DFT results

Crystal  Case  Method  Remark  Result
an O vacancy near the interface of amorphous HfO2 on amorphous Al2O3  3.0 Å into the amorphous HfO2 from interface 2, at a site bonded to 2 Hf  HSE06  one site in one model; a lower structure may be missing; this method missed its lab check  optical (vertical) transition level ε_opt(+2→+1) with respect to the valence band maximum of amorphous HfO2 5.02 eV; relaxation energy after the vertical transition from charge +2 to +1 1.19 eV; optical (vertical) transition level ε_opt(+1→+2) with respect to the valence band maximum of amorphous HfO2 2.48 eV; relaxation energy after the vertical transition from charge +1 to +2 1.34 eV; ΔQ between the relaxed geometries of charge states +2 and +1 6.2 amu^½ Å
Ti_Hf near the a-HfO2/a-SiO2 interface  at a depth of 0.4 Å in amorphous HfO2 from interface 2, 7-fold coordinated by O  HSE06  one site in one model; the glass itself may hold the carrier; includes a wider rearrangement of the stack; not converged with the cell's size; this method missed its lab check; includes rebonding  optical (vertical) transition level ε_opt(-3→-4) with respect to the valence band maximum of amorphous HfO2 6.13 eV; relaxation energy after the vertical transition from charge -3 to -4 0.93 eV; optical (vertical) transition level ε_opt(-4→-3) with respect to the valence band maximum of amorphous HfO2 4.12 eV; relaxation energy after the vertical transition from charge -4 to -3 1.09 eV; ΔQ between the relaxed geometries of charge states -3 and -4 3.1 amu^½ Å